Compound & Symmetry & System & Method & Remark & Result \\
\hline
cubic gallium nitride & F$\bar{4}$3m, #216 & B_Ga at the ISF on the (111) plane, q = 0 & DFT-r2SCAN & not checked against measurements & segregation energy at the site closest to the fault plane (negative = bound) 0.009 eV; segregation energy at the lowest-energy site near the fault (negative = bound) -0.003 eV; Δγ per 1% of sites (dilute random solution estimate) 1.0 mJ/m² \\
amorphous In-Ga-Zn oxide (In:Ga:Zn = 1:3:2) & - & Zn atom (bonded to 4 O; 2.68 Å from the defect) at interstitial H (charge +1; as a hydroxyl; nearest metals Ga at 2.5 Å, In at 2.6 Å, Zn at 2.7 Å, Ga at 2.9 Å and Ga at 3.3 Å) & DFT-r2SCAN & such values missed their lab check; a learned potential made the glass; the sign means little, as η is near 1 & ⁶⁷Zn NMR quadrupolar coupling parameter C_Q 24.9 MHz; asymmetry parameter η of the electric field gradient tensor 0.96 \\